Simulation summary

a (010)-oriented monoclinic rhodium silicide surface [P2₁/c] (d_slab = 9.2 Å) was studied in LDA (VWN) (remark: doubtful: it includes the strain energy of another functional's geometry), where its γ_surf equals 2.17 J m-2.
a (112̄0)-oriented NiAs-type IrSn surface (d_slab = 6.1 Å) was studied in SevenNet-0 (machine-learned potential), where its γ_surf equals 1.29 J m-2.
a (101̄0)-oriented w-indium nitride surface (d_slab = 15.3 Å) was studied in r2SCAN meta-GGA, where its γ_surf equals 1.45 J m-2.
a (100)-oriented monoclinic CoNiGeSi surface [P2₁] (d_slab = 9.2 Å) was studied in DFT-LDA (remark: doubtful: it includes the strain energy of another functional's geometry), where its γ_surf equals 1.68 J m-2.